{"formula": "GaAs", "case": "nitrogen–oxygen defect pair (NAs–OAs), charge 0, spin 1/2, about Cs symmetry, nucleus: As with 4 Ga at 2.45 to 2.46 Å, 6.28 Å from the atom with the most spin, mean of 2 alike", "xc": "hybrid DFT (HSE06)", "remark": "this charge is never the stable one; the isotropic part lacks core polarization; in a test radical the isotropic part was over 25% off the all-electron value", "A_iso(⁷⁵As) [MHz]": 37.4, "axial hyperfine interaction parameter b for ⁷⁵As (where A∥ = a + 2b) [MHz]": 5.09}